crystal  space group  case  method  remark  result
β-Nb2C  P-31m  Bi substituting for Nb, 1 in 18  HSE06  -  density of states within about 0.4 eV of the Fermi level 0.347 states/eV per atom
wurtzite-stannite Cu$_2$CdSiSe$_4$  -  Hg replacing Cd, 1 in 4  PET-MAD-S 1.6 (machine-learned potential)  -  substitution energy 1.00 eV
SrMgIrO$_6$  P312  (11$\bar{2}$0) face, 10.4 Å film  PBEsol  -  ionization energy 5.07 eV
MgZnSe$_2$  Cm  neutral Se-site vacancy (site 2 of 8), 32-atom cell  r2SCAN  -  mean outward shift of the defect site's first shell of neighbours -0.165 Å; largest shift of a host atom 0.814 Å
BaMgAu  P4/nmm  (101) face, 15.9 Å film  HSE06  -  work function 3.21 eV
Mn$_2$Fe$_5$Co  R3m  (11$\bar{2}$0) face, 6.0 Å film  PBEsol  doubtful  density of states within about 0.2 eV of the Fermi level 1.361 states/eV per atom; spin polarisation near the Fermi level -5.43 %; largest spin moment on one atom 3.040 μB
Pd$_3$In  Pm$\bar{3}$m  -  PBEsol  -  bulk modulus 173 GPa
ditantalum silicide  I4/mcm  Sn replacing Si, 1 in 8  HSE06  -  density of states within about 0.4 eV of the Fermi level 0.443 states/eV per atom
Ti$_3$IrO  Cmcm  (110) face, 5.7 Å film  PBEsol  doubtful: the cells may differ in a second way, such as a distortion that only some of them made, so their differences needn't come from the stated change  work function 3.08 eV
A15 chromium metal  -  substitutional Pd (12-fold site), 1 in 32  PET-OMAD-S (machine-learned potential)  -  substitution energy 0.55 eV
MgAuBiTe$_3$  P2$_1$/m  Cd replacing Mg, 1 in 4  PBEsol+D3(BJ)  -  density of states within about 0.4 eV of the Fermi level 0.234 states/eV per atom
Nb$_2$CN  P3m1  -  r2SCAN  -  lattice constant a 3.125 Å; lattice constant c 10.60 Å
ZrGe$_2$O$_6$  -  (10$\bar{1}$1)-oriented film, about 12 Å thick (on the ordered crystal's own axes), with S for the outermost O  HSE06  -  theoretical band gap 3.84 eV
SrNi$_2$F$_6$  P$\bar{3}$1m  (11$\bar{2}$0) face, 7.8 Å film  r2SCAN  -  ionization energy 6.58 eV
AgAu$_2$I$_4$  C2  -  PBEsol  -  volume 33.2 Å³ per atom
Sr$_3$Pd$_3$GaSn$_2$  Amm2  -  PET-OMAD-S (machine-learned potential)  -  formation energy -0.69 eV per atom